Calculated properties

At the r2SCAN+D3(BJ) level, Bi2Zn3S2Cl8 [C2/m, #12] shows an atomic volume of 23.6 A^3/atom.
According to SevenNet-l3i5 (machine-learned potential), Sn3WS4Se4 [R3m, #160] has a lowest zone-center optical phonon frequency (negative if imaginary) of 43.25 cm⁻¹.
According to PET-OMat-S (machine-learned potential), HfZn3Se2Br6 [P21/c, #14] has a bulk elastic modulus of 18 GPa.
According to r²SCAN, Au5Ni [P2/m, #10] has a calculated energy band gap of 0.00 eV.
At the GGA-PBEsol level, SnNi9Fe2 [P4/mmm, #123] shows a formation energy per atom of -0.11 eV atom⁻¹.
According to r²SCAN, Al3Cu2PtSc3 [P-62m, #189] has a calculated energy band gap of 0.00 eV.
According to r²SCAN, RhLiS2 [R-3m, #166] has a m_e* of 0.74 m_0.
At the SOGGA11-X level, CS2 [P42/mnm] (at 4 GPa) shows a calculated E_g^dir of 5.058 eV.
According to GGA-PBEsol, ordered Cd0.4Mg0.6S0.6Se0.4 [Imm2, #44] (under biaxial strain of +1.6% in the (010) plane) has a calculated energy band gap of 1.74 eV.
According to GGA-PBEsol, ordered MnS0.75Se0.25 [P3m1, #156] has a formation energy per atom of -0.31 eV atom⁻¹.
At the HSE06+D3 level, Ga2InTeSe2 [P3m1, #156] shows a calculated energy band gap of 0.98 eV.
At the GGA-PBEsol level, Nb4Hf3N7 [C2/m, #12] shows an atomic volume of 11.0 A^3/atom.
At the GGA-PBEsol level, CuYGeS3 [P21/m, #11] (remark: without LO-TO splitting) shows a highest Γ-point phonon frequency of 308 cm⁻¹.
At the r²SCAN level, BaIn4As2 [R-3m, #166] (fixed Li4BaAs2 cell) shows a density of electronic states g(E) within roughly 0.2 eV on either side of the Fermi level of 0.592 states/eV per atom.
According to r²SCAN, CrTiHf2N4 [Imma, #74] has a density of electronic states g(E) within roughly 0.4 eV on either side of the Fermi level of 0.418 states/eV per atom, a spin polarization around the Fermi energy of 4.70 % and a largest local spin magnetic moment μ_spin of 2.416 μ_B.
At the HSE level, Hf2ZrBa3O9 [P4/mmm, #123] (at 3 gigapascals) shows a calculated energy band gap of 4.89 eV.